Computed values

Y<sub>2</sub>ScSbO<sub>7</sub> [Imma, #74], 121Sb nuclear gamma resonance (NGR) spectrum by r²SCAN → Sb isomer shift δ (vs. InSb) 8.25 mm/s, Sb quadrupole coupling constant -5.25 mm/s, electric field gradient V<sub>zz</sub> at Sb 12.0 ×10²¹ V/m², antimony electric field gradient (EFG) asymmetry parameter 0.37
SrIrCu<sub>2</sub> [R3m, #160] by r²SCAN → color coordinate L* 75, a* value -2, CIELAB yellow-blue coordinate b* -2, CIELAB chroma C* 3
Mg<sub>8</sub>Ni<sub>2</sub>Ir [C2/m, #12] by r²SCAN → enthalpy of formation -0.12 eV per atom
W2CoRh5 [Amm2] by r²SCAN → Co magnetic moment 1.66 μ_B